{"formula": "O solute occupying an interstitial site at a Σ75 (3 -4 0)/(2 -11 10) asymmetric boundary in bcc Mo, θ = 52.2°", "case": "142 sites prescreened with a machine-learned potential, this one at rank 135 from the most stable, 0.67 solute atoms per square nanometre", "xc": "RPBE", "remark": "not checked against measurements", "segregation energy E_seg, referenced to the lowest-energy site in bulk Mo (negative means segregation is favorable) [eV]": -0.10}